Simulation summary

[LDA+SOC] CrH₃ (Pm-3m, #221): net magnetic moment μ = 0.4 Bohr magnetons per atom
[HSE12s] La₂Ni₁₇ (R-3m, #166): net magnetic moment μ = 0.8 Bohr magnetons per atom
[DFT-PBEsol] spinel Ni₂GeO₄, uniaxial strain ε = -3% along [110]: net magnetic moment μ = 0.6 Bohr magnetons per atom
[DFT-HSE06] FeSi₂ (I4/mmm, #139): net magnetic moment μ = 0.7 Bohr magnetons per atom
[LAK] V₂SnO₆ (P-31m, #162), (0001)-layered antiferromagnetic order: net magnetic moment μ = 0.0 Bohr magnetons per atom
[WC] CrWCo₁₀ (Cm, #8) (remark: doubtful): net magnetic moment μ = 0.8 Bohr magnetons per atom
[DFT-PBEsol] Ti₃Cr₂C₂N₃ (I4mm, #107), under 12 GPa: net magnetic moment μ = 0.3 Bohr magnetons per atom
[DFT-PBEsol] BaYFe₂O₅ (P4/mmm, #123): net magnetic moment μ = 0.8 Bohr magnetons per atom